{"compound": "bare, unpassivated (-111) surface of the monoclinic polymorph of ZrO2", "system": "surface Zr atom (bonded to 6 O and H; 0.9 Å below the adsorbate-free surface's top heavy atom) beside intact adsorbed SiH2Cl2, coverage 0.75 per nm²", "method": "HSE06 ΔSCF on r²SCAN+rVV10 geometries", "remark": "its lab check passed, but had no case like this; at best metastable, as a reacted form is lower; less sure for a transition metal in a compound", "XPS chemical shift of Zr 3d5/2 from the substrate component [eV]": -0.03}
{"compound": "amorphous InGaZnO4 bearing 6.9 OH groups per square nanometer", "system": "Zr atom (in C12H33N4Zr; bonded to 4 N, and to 2 O of the surface) of reacted Zr(NEtMe)4 (turned into C12H33N4Zr (with H from the slab, on Ga and O)), coverage 0.43 per nm²", "method": "HSE06 ΔSCF on r²SCAN+rVV10 geometries", "remark": "not checked against measurements; one small patch, and a learned potential made the glass; the surface is metastable, as it has a lower form; other products may be lower; less sure for a transition metal in a compound", "core-level Zr 3d5/2 binding-energy shift (relative to Zr bonded to 4 N in gaseous Zr(NEtMe)4) [eV]": 0.23}
{"compound": "amorphous Al2O3 bearing 7.2 OH groups per square nanometer", "system": "Zr atom (in C12H33N4Zr; bonded to 4 N, and to O of the surface) of reacted Zr(NEtMe)4 (turned into C12H33N4Zr (with H from the slab, on O)), coverage 0.45 per nm²", "method": "HSE06 ΔSCF on r²SCAN+rVV10 geometries", "remark": "not checked against measurements; one small patch, and a learned potential made the glass; the surface is metastable, as it has a lower form; other products may be lower; less sure for a transition metal in a compound", "core-level Zr 3d5/2 binding-energy shift (relative to Zr bonded to 4 N in gaseous Zr(NEtMe)4) [eV]": 0.62}